| Crystal | Space group | Case | Functional | Remark | Surface formation energy [J/m2] |
|---|---|---|---|---|---|
| Ba2AuSb | Fm-3m | (110) surface, 5.7 Å film | SevenNet-0 (machine-learned potential) | - | 0.28 |
| Au2Cu | I4/mmm | (001) surface, 17.2 Å film | r²SCAN+rVV10 | doubtful: it includes the strain energy of another functional's geometry | 1.11 |
| In2Zn4Zr3 | #12 | (110) face, 7.9 Å thick layer | mBEEF | doubtful: it includes the strain energy of another functional's geometry | 1.62 |
| Mn2Hg5 | P4/mbm | (100) surface, 9.7 Å film | DFT-PBEsol | - | 0.70 |
| Zn4Al3 | P63/m | (0001) surface, 9.2 Å film | DFT-PBEsol | - | 0.67 |
| Ga2La3Rh4 | #12 | (010) face, 4.2 Å thick layer | DFT-r2SCAN | - | 1.12 |
| Al2GeMn | #63 | (001) face, 15.7 Å thick layer | DFT-PBEsol | - | 1.66 |
| BiGaO3 | #14 | (001) face, 11.3 Å thick layer | mBEEF | doubtful: it includes the strain energy of another functional's geometry | 0.41 |
| Ag2GeS4Sb | #31 | (110) face, 10.3 Å thick layer | DFT-HSE06 | doubtful: it includes the strain energy of another functional's geometry | -0.15 |
| Cr4Mo3V2 | #164 | (10-10) face, 3.6 Å thick layer | DFT (LDA) | doubtful: it includes the strain energy of another functional's geometry | 3.47 |
| AuTa | #123 | (101) face, 11.8 Å thick layer | r²SCAN+D3(BJ) | - | 2.30 |
| N4TaW3 | #187 | (11-20) face, 5.7 Å thick layer | DFT-PBEsol | - | 2.25 |
| CaCoRuSi2 | #119 | (100) face, 12.0 Å thick layer | HSEsol | doubtful: it includes the strain energy of another functional's geometry | 2.19 |
| In3NiPd | #164 | (10-10) face, 7.7 Å thick layer | DFT (LDA) | doubtful: it includes the strain energy of another functional's geometry | 1.53 |
| Al4CoNi2 | #12 | (100) face, 8.8 Å thick layer | vdW-DF3-opt2 | doubtful: it includes the strain energy of another functional's geometry | 1.66 |
| CoNi2V3 | #123 | (110) face, 7.1 Å thick layer | OFR2 | doubtful: it includes the strain energy of another functional's geometry | 2.93 |